{"compound": "Sc2SSe2", "space_group": "C2/m, #12", "method": "PBEsol", "computed E_gap [eV]": 0.44}
{"compound": "Mg3La3AlGa2Si3", "space_group": "C2, #5", "method": "HSE06", "computed E_gap [eV]": 0.00}
{"compound": "Hg4Se3Te", "space_group": "Amm2, #38", "method": "BEEF-vdW", "computed E_gap [eV]": 0.00}
{"compound": "Ti3ZnO", "space_group": "P63/mmc, #194", "method": "HSE06", "computed E_gap [eV]": 0.00}